First-principles data

BaGe₂Li₂Mg₂ in R3̄m, No. 166, geometry optimized at the r²SCAN level by r2SCAN + Boltzmann transport with a constant mean free path (remark: this method missed its lab check; its Fermi surface is small, so slight doping could change this greatly; the bands' parts of the mean Hall coefficient nearly cancel, so unequal scattering could change even its sign) -> weak-field ordinary Hall coefficient at 295 K with the magnetic field along the a axis -159 ×10⁻¹⁰ m³/C, normal Hall coefficient at 295 K in a weak magnetic field parallel to c (negative for n-type conduction) 138 ×10⁻¹⁰ m³/C, orientationally averaged weak-field ordinary Hall coefficient at 295 K -60.2 ×10⁻¹⁰ m³/C
silyl-transfer reaction SiCl(CH₃)₃ + SiH₄ → CH₃SiCl(CH₃)SiH₃ + CH₄ in the gas phase by transition-state theory with Eckart tunneling on PW6B95-D3(BJ)//ωB97X-D3(BJ) (remark: not checked against measurements) -> log10 of the bimolecular rate constant in cm³/(molecule·s) at 100 °C (high-pressure limit) -54.8, log10 of the bimolecular rate constant in cm³/(molecule·s) at 200 °C (high-pressure limit) -46.2, log10 of the bimolecular rate constant in cm³/(molecule·s) at 300 °C (high-pressure limit) -40.4, log10 of the bimolecular rate constant in cm³/(molecule·s) at 400 °C (high-pressure limit) -36.3
moly disilicide in I4/mmm, No. 139, shear displacement by [100] across the (011) plane, interplanar spacing at the slip plane 1.00 Å, 3% tensile strain normal to the slip plane, work against the constant normal stress included by RPBE on r2SCAN geometries (remark: not checked against measurements) -> unstable SFE with out-of-plane relaxation only 1346 mJ/m²
silver at the Σ3 (111)[11̄0] symmetric tilt grain boundary in fcc copper, 1 solute atom per 0.66 nm² by DFT (PBEsol) (remark: only its sign in r2SCAN was checked against measurements) -> Rice-Wang strengthening energy per solute atom (positive = strengthening, negative = embrittling), solute in its most stable site on either fracture surface -0.54 eV
gaseous BiMe, name: methylbismuth by binary-encounter-Bethe (BEB) theory on Hartree-Fock orbitals with an ωB97M-V threshold (remark: not checked against measurements) -> 8 eV total electron ionisation (EI) cross-section 0.270 Å², 10 eV total electron ionisation (EI) cross-section 1.26 Å², 12 eV total electron ionisation (EI) cross-section 2.39 Å², 15 eV total electron ionisation (EI) cross-section 3.71 Å², 20 eV total electron ionisation (EI) cross-section 5.66 Å², 30 eV total electron ionisation (EI) cross-section 7.83 Å²
gas-phase dissociative electron attachment e⁻ + GaMe2(NiPr2) → GaMe(NiPr2) + CH3⁻ by r2SCAN-D4//ωB97X-D3(BJ) (remark: not checked against measurements) -> thermodynamic threshold (T = 0 K) 3.14 eV
CF₂ on rutile TiO₂(110) with a chlorinated surface of 2.6 terminal and 2.6 bridging Cl per nm², associative (non-dissociative) adsorption at 0.87 nm⁻² by HSE06-D3//r2SCAN+rVV10 (remark: not checked against measurements; the program warned about an electronic state; the gap nearly closes, so it's sensitive to the cell and method; depends on the slab's thickness; a bond of the surface opens) -> energy of adsorption, negative when adsorption is favorable -1.07 eV
the gas-phase dissociation BF2Cl⁺ → BF2 + Cl⁺ by ωB97M-V//ωB97X-D3(BJ) (remark: not checked against measurements) -> ΔE_diss(0 K) 5.85 eV
gas-phase DEA channel AlH₂(NH₂) + e⁻ → AlH₂ + NH₂⁻ by r2SCAN-D4//ωB97X-D3(BJ) (remark: not checked against measurements) -> thermodynamic threshold (T = 0 K) 3.88 eV
gaseous ClO3, name: chlorine trioxide by CCSD(T)//ωB97X-D3(BJ) (remark: not checked against measurements) -> vertical IP 11.87 eV, IE_ad 10.90 eV, vertical first electron affinity 3.41 eV, vertical photodetachment energy of the anion 4.54 eV
monoclinic gallium sesquioxide, Cl-Li pair (ClO–LiGa), minimum-energy configuration at every charge state by DD-r2SCAN (remark: the supercell may bias an open shell's anisotropy; not checked against measurements) -> strain derivative of the defect formation energy, dE_f/dε, for biaxial tension in the (001) plane, q = +1, EF at the VBM -207 meV/%, dE^f/dε under [100] uniaxial tension, charge state +1, EF = EV -80 meV/%
an O vacancy with added N near the interface of amorphous HfO2 on amorphous In2O3, 1.0 Å into the amorphous HfO2 from interface 1 by HSE06 hybrid DFT (remark: one site in one model; this method missed its lab check) -> isotropic N-14 hyperfine coupling constant of the atom with the largest spin density, charge state +4 44.2 MHz
InGaZnO₄ in the amorphous phase, O atom (bonded to 2 In, 1 Ga and 1 Zn; 2.92 Å from the defect) at an O vacancy holding one H (charge +1; as H on metal; the missing O was bonded to 3 In and 1 Ga; nearest metals In at 2.2 Å, Ga at 2.3 Å, In at 2.3 Å, In at 2.7 Å and Ga at 3.6 Å) by r2SCAN meta-GGA (remark: not checked against measurements; a learned potential made the glass; without the cell's charged background, about 0.2 eV higher per unit of positive charge; with the core hole its sign may differ) -> ΔEB(O 1s, initial state) with respect to the pristine-film O average 0.22 eV, initial-state chemical shift of the O 1s XPS binding energy from the same atom's defect-free value 0.01 eV
elemental ruthenium in P6₃/mmc, No. 194, pair of O atoms occupying interstitial sites, 96-site supercell, pair separation 2.48 Å, 1 common host neighbor, each O coordinated by 4 Ru by r2SCAN meta-GGA (remark: not checked against measurements; the interaction reaches far, so further shells and periodic images may matter) -> E_bind (> 0 attractive, < 0 repulsive) 0.071 eV
elementary step SiBr₂* + * → SiBr* + Br* on NbSi₂(101̄2) with Si termination by rev-vdW-DF2 (remark: not checked against measurements) -> surface reaction energy ΔE, each adsorbate in its own cell -0.99 eV
gaseous Li(dmae), dmae: 2-dimethylaminoethoxo by PBE0-D3(BJ) -> distance from the central Li to the ligand O atom 1.696 Å, distance from the central Li to the ligand N atom 2.034 Å, IAO charge on the central Li 0.87 e, Bader charge of the central Li atom 0.90 e